{"formula": "4H-SiC", "sg": "P63mc", "case": "Li on Si's site, 4H polytype, quasi-cubic (k) Si site, neutral, 3 unpaired electrons, 1e20 defects/cm³, averaged over directions", "xc": "PBEsol (partly with r2SCAN force constants) + T-matrix and Boltzmann transport", "remark": "the same calculation in r2SCAN missed its lab check; leaves out scattering by the defect's spin or reorientation; the change in the bonds probably reaches beyond the atoms calculated; from a small supercell, whose images affect the defect strongly", "reduction of the lattice thermal conductivity at 300 K [%]": 58, "added thermal resistivity at 300 K [m K/kW]": 3.3}